Computed values

Crystal, Symmetry, Case, Method, Remark, Result
tetragonal VMoRu, "P4/nmm, #129", "(100) facet, 4.5 Å film", GGA-PBEsol, doubtful, density of states within about 0.2 eV of the Fermi level 1.394 states/eV per atom
orthorhombic La3Pt3InSn2, "Amm2, #38", -, r2SCAN+SOC, -, volume 23.8 Å³/atom
monoclinic KZrSe2F, "P21/m, #11", "(010) facet, 7.7 Å film", HSE06 hybrid DFT, -, calculated smallest direct gap 2.953 eV
V2CSn MAX phase, P63/mmc, "(11-20) surface, 4.6 Å film", r2SCAN+D3(BJ)-ATM+SOC, -, density of states within about 0.2 eV of the Fermi level 0.815 states/eV per atom
monoclinic Y3Pt8Cu, "Cm, #8", "neutral Pt vacancy (site 3 of 4), 36-atom cell, from the pure elements", MS-PBEl, doubtful: it includes the strain energy of another functional's geometry, formation energy 2.46 eV
monoclinic PtIrGeSi3, "Cm, #8", -, SOGGA, -, density of states within about 0.4 eV of the Fermi level 0.224 states/eV per atom
tetragonal Hf4MnFe3, "P4/mmm, #123", -, PET-OMat-S (machine-learned potential), -, volume 15.4 Å³/atom
trigonal Sc4C2F3, "P-3m1, #164", -, r2SCAN+D3(BJ), -, formation energy -2.36 eV/atom
cubic SrNiSi, "P213, #198", -, SevenNet-0 (machine-learned potential), -, shear modulus (Hill average) 20.07 GPa; Young's modulus (Hill average) 54.93 GPa; elastic constant C11 94.13 GPa; elastic constant C12 57.40 GPa; elastic constant C44 21.29 GPa; Poisson's ratio (Hill average) 0.368
orthorhombic ScCu2Si, "Cmcm, #63", "(001) facet, 9.5 Å film", BEEF-vdW, -, calculated band gap 0.00 eV
hexagonal Zr6IrSb2, "P-62m, #189", "As on the Sb site, 8.33% As", GGA-PBEsol, -, density of states within about 0.4 eV of the Fermi level 0.810 states/eV per atom
NiPt, -, "(001)-oriented slab, about 8 Å thick, with Fe for the outermost Ni", HSE06 hybrid DFT, -, net magnetic moment 1.25 μB/atom